We ran r2SCAN on Mg2CdZnTe2Se2 [Pmm2] (remark: without LO-TO splitting) and found that its top zone-centre optical mode is 274 1/cm.
We ran r²SCAN+D3(BJ) on ordered CuBS0.5Te1.5 [C2] (remark: doubtful: it includes the strain energy of another functional's geometry) and found that its heat of formation is 0.00 eV atom⁻¹.
When MoGeO2 [R-3m] (-1% [11-20] uniaxial strain) is calculated with r2SCAN (remark: doubtful), the density of states N(E) averaged over approximately EF ± 0.2 eV is 0.326 states/eV per atom.
We ran PBEsol on beta-Be3N2 (remark: doubtful: two programs disagree under PBEsol) and found that its directionally averaged lattice thermal conductivity κL at 300 K is 19.42 W/mK, its κ_lat ⊥ c at 300 K is 18.84 W/mK and its direction-averaged lattice contribution to the thermal conductivity at 300 K with every element isotopically pure is 19.42 W/mK.